Computed values

formula & space group & system & functional & remark & result \\
\hline
ordered CaZr₀.₅Hf₀.₅O₃ & P4/mmm & - & HSE06@PBE & - & calculated smallest direct gap 5.362 eV \\
titanium orthosilicate (TiSiO₄) & P2 & ε_[001] = +3%, uniaxial & HSE06 & - & calculated band-gap energy 5.71 eV \\
Te₂GeO₆ & P2₁/c & ε_[001] = +1%, uniaxial & PBE0@PBE & - & calculated band-gap energy 5.87 eV \\
K₂SrH₂Br₂ & P4/mmm & P = 4 GPa & PET-OMAD-S+D3(BJ) (machine-learned potential) & - & lowest zone-centre optic mode frequency (negative when imaginary) -377.0 cm⁻¹ \\
TiWN & P3m1 & ε_[0001] = -3%, uniaxial & revPBE & - & density of states N(E) averaged over approximately E_F ± 0.2 eV 0.383 states/eV per atom; Fermi velocity averaged over the Fermi surface 5.344 10⁵ m/s \\
ScGe₂SbTe₅ & P3m1 & - & rev-vdW-DF2 & - & lattice parameter along the a axis 4.215 Å; lattice constant c 17.05 Å; calculated density 6.013 g/cm³; average nearest-neighbour interatomic distance 2.932 Å \\
ZrTi3O8 & Pm & +2% uniaxial strain along [100] & rigid-ion Morse (force field) & doubtful & V/N 17.9 Å3/atom \\
TeMoO₆ & P4mm & - & GGA-PBEsol & doubtful & ⟨d_NN⟩ (Te site, 5-fold coordination) 1.903 Å \\